{"compound": "α-cristobalite SiO2(101) slab bearing 4.9 fluorine atoms per square nanometer", "system": "one impact of a neutral 50 eV Ar atom, incident along the normal, aimed at a point 0.1 Å from the highest Si atom, on a line that passes 0.72 Å from F 1.3 Å above the top and 0.10 Å from Si 0.1 Å below the top, slab at 0 K, depths below the host's highest atom, negative above it", "method": "r2SCAN molecular dynamics", "remark": "one trajectory, not a mean", "nearest-neighbor distance of the projectile at t = 0.8 fs [Å]": 3.23, "nearest-neighbor distance of the projectile at t = 5 fs [Å]": 2.60, "nearest-neighbor distance of the projectile at t = 9.2 fs [Å]": 1.99, "nearest-neighbor distance of the projectile at t = 13.5 fs [Å]": 1.52, "nearest-neighbor distance of the projectile at t = 16.1 fs [Å]": 1.44, "nearest-neighbor distance of the projectile at t = 19.2 fs [Å]": 1.63}
{"compound": "single layer of WSe2", "system": "one impact of a neutral 25 eV Kr atom, incident along the normal, aimed at a point 0.1 Å from the highest W atom, on a line that passes 1.84 Å from Se at the top and 1.87 Å from Se at the top, slab at 0 K, depths below the host's highest atom, negative above it", "method": "r2SCAN molecular dynamics", "remark": "one trajectory, not a mean", "nearest-neighbor distance of the projectile at t = 1.3 fs [Å]": 4.00, "nearest-neighbor distance of the projectile at t = 9.8 fs [Å]": 3.44, "nearest-neighbor distance of the projectile at t = 18.5 fs [Å]": 2.91, "nearest-neighbor distance of the projectile at t = 27.5 fs [Å]": 2.47, "nearest-neighbor distance of the projectile at t = 38 fs [Å]": 2.19, "nearest-neighbor distance of the projectile at t = 40.7 fs [Å]": 2.17}
{"compound": "clean TiN(100) surface", "system": "one impact of a neutral 50 eV Ar atom, incident along the normal, on a line that passes 0.63 Å from N at the top and 1.49 Å from Ti 0.2 Å below the top, slab at 0 K, depths below the host's highest atom, negative above it", "method": "r2SCAN molecular dynamics", "remark": "one trajectory, not a mean", "nearest-neighbor distance of the projectile at t = 24.6 fs [Å]": 1.48, "nearest-neighbor distance of the projectile at t = 31.9 fs [Å]": 1.85, "nearest-neighbor distance of the projectile at t = 93 fs [Å]": 2.49, "nearest-neighbor distance of the projectile at t = 149.4 fs [Å]": 2.41, "nearest-neighbor distance of the projectile at t = 174.8 fs [Å]": 2.45, "nearest-neighbor distance of the projectile at t = 204.8 fs [Å]": 4.00}
{"compound": "bare W(110) slab", "system": "one impact of a neutral 50 eV Ar atom, incident at 75° from the normal, on a line that passes 1.83 Å from W at the top and 1.43 Å from W at the top, slab at 0 K, depths below the host's highest atom, negative above it", "method": "r2SCAN molecular dynamics", "remark": "one trajectory, not a mean", "nearest-neighbor distance of the projectile at t = 0.8 fs [Å]": 4.35, "nearest-neighbor distance of the projectile at t = 5 fs [Å]": 4.16, "nearest-neighbor distance of the projectile at t = 9.2 fs [Å]": 4.07, "nearest-neighbor distance of the projectile at t = 13.4 fs [Å]": 4.09, "nearest-neighbor distance of the projectile at t = 17.6 fs [Å]": 3.73, "nearest-neighbor distance of the projectile at t = 21.8 fs [Å]": 3.44}
{"compound": "Mo(110), with half a layer of O in threefold hollows (2×1)", "system": "one impact of a neutral 50 eV Ar atom, incident along the normal, on a line that passes 0.72 Å from O 1.1 Å above the top and 0.97 Å from Mo 0.1 Å below the top, slab at 0 K, depths below the host's highest atom, negative above it", "method": "r2SCAN molecular dynamics", "remark": "one trajectory, not a mean", "nearest-neighbor distance of the projectile at t = 41.2 fs [Å]": 2.34, "nearest-neighbor distance of the projectile at t = 52.5 fs [Å]": 2.31, "nearest-neighbor distance of the projectile at t = 63 fs [Å]": 2.56, "nearest-neighbor distance of the projectile at t = 85.4 fs [Å]": 3.27, "nearest-neighbor distance of the projectile at t = 96.5 fs [Å]": 3.78}
{"compound": "clean (100) surface of silicon with buckled dimers in a p(2×2) arrangement", "system": "one impact of a neutral 50 eV Ne atom, incident along the normal, aimed at a point 0.1 Å from the highest Si atom, on a line that passes 0.10 Å from Si at the top and 1.82 Å from Si 1.4 Å below the top, slab at 0 K, depths below the host's highest atom, negative above it", "method": "r2SCAN molecular dynamics", "remark": "the pseudopotentials make the closest collision's repulsion too low; one trajectory, not a mean", "nearest-neighbor distance of the projectile at t = 31.1 fs [Å]": 2.98, "nearest-neighbor distance of the projectile at t = 45.6 fs [Å]": 3.49}
{"compound": "β-Si3N4(0001), bare and reconstructed", "system": "one impact of a neutral 25 eV He atom, incident along the normal, on a line that passes 1.78 Å from N 0.8 Å below the top and 0.46 Å from Si 1.9 Å below the top, slab at 0 K, depths below the host's highest atom, negative above it", "method": "r2SCAN molecular dynamics", "remark": "the pseudopotentials make the closest collision's repulsion too low; one trajectory, not a mean", "nearest-neighbor distance of the projectile at t = 11.3 fs [Å]": 1.29, "nearest-neighbor distance of the projectile at t = 13.9 fs [Å]": 1.58, "nearest-neighbor distance of the projectile at t = 21 fs [Å]": 1.48, "nearest-neighbor distance of the projectile at t = 28.6 fs [Å]": 1.81, "nearest-neighbor distance of the projectile at t = 35.6 fs [Å]": 2.70, "nearest-neighbor distance of the projectile at t = 42.5 fs [Å]": 3.01}